DFT results

Hf4GaSi (I422); GGA-PBEsol; elastic modulus C33 245.7 GPa; elastic modulus C44 104.2 GPa; ω_max(Γ) of the simulation cell 313.4 1/cm; polycrystalline Poisson's ratio ν (Hill average) 0.246; polycrystalline longitudinal sound velocity 4.539 km s⁻¹; transverse acoustic velocity vT in polycrystalline form 2.635 km s⁻¹
Cd4Sn4Se5STe2 (I4mm); r²SCAN; mass density 6.342 g/cm^3; mean distance to the closest neighbouring atom 2.830 angstrom; length of lattice vector a 5.924 angstrom; lattice parameter c 23.98 angstrom; average distance d_avg from Se to the 6 nearest atoms 2.971 angstrom; average distance d_avg from S to the 6 nearest atoms 2.943 angstrom
La3SbO3 (P-1); r²SCAN+D3(BJ); theoretical largest Eg near the Fermi energy 1.004 eV; theoretical ε(lowest unoccupied) − ε(highest occupied) 1.004 eV
SnHgS2 (R-3m), (11-20) surface, 7.3 Å film; rMS-RPBEl; theoretical VBM–CBM gap 1.7 eV